First-principles data

With PBEsol, we obtain for In₂GaAlO₆ [Cm] an E_form of -2.08 eV atom⁻¹.

With MACE-MPA-0+D3(BJ) (machine-learned potential), we obtain for MgZn2O3 [Imm2] an E_form of -1.99 eV atom⁻¹.

Calculations on HfZr₂TiSO₇ [C2] with r²SCAN (remark: doubtful: it includes the strain energy of another functional's geometry) yield an E_form of -3.26 eV atom⁻¹.

Calculations on TaSi₂C₂Sn [P3m1] with PET-OMat-S (machine-learned potential) yield an E_form of 0.18 eV atom⁻¹.

Calculations on Sb₄Se₃STe₂ [Pm] with PBE+D3(BJ) yield an E_form of -0.25 eV atom⁻¹.

Calculations on Ru₂N [R3̄m] with PBEsol yield an E_form of 0.43 eV atom⁻¹.

With PBE, we obtain for ordered CdS₀.₅Se₀.₅ [R3̄m] an E_form of -0.49 eV atom⁻¹.

Calculations on LiBS2 [I-42d] with r²SCAN (remark: doubtful: it includes the strain energy of another functional's geometry) yield an E_form of -0.94 eV atom⁻¹.

With LDA, we obtain for CaMoS₂Cl [I4̄m2] an E_form of -1.22 eV atom⁻¹.

Calculations on Sn3Si5 [P-43m] with PBEsol yield an E_form of 0.13 eV atom⁻¹.

Calculations on HfZrTi2O8 [I-4m2] with PBEsol (remark: doubtful: it includes the strain energy of another functional's geometry) yield an E_form of -3.22 eV atom⁻¹.

Calculations on ordered K₂Se₀.₅Te₀.₅ [R3̄m] with PBEsol+D3(BJ) (remark: doubtful: it includes the strain energy of another functional's geometry) yield an E_form of -1.05 eV atom⁻¹.

Calculations on tetradymite-type Sb₂SeTe₂ with r2SCAN+D4 (remark: doubtful: it includes the strain energy of another functional's geometry) yield an E_form of -0.19 eV atom⁻¹.

Calculations on GeSiCSn [P3m1] with MACE-MPA-0 (machine-learned potential) yield an E_form of 0.36 eV atom⁻¹.

With MACE-MPA-0 (machine-learned potential), we obtain for ZnSc2S4 [Fd-3m] an E_form of -1.60 eV atom⁻¹.

With PBE+D3, we obtain for a two-dimensional structure of BiSbSeTe₂ [C2/m] (1 layer) (remark: doubtful: it includes the strain energy of another functional's geometry) an E_form of -0.18 eV atom⁻¹.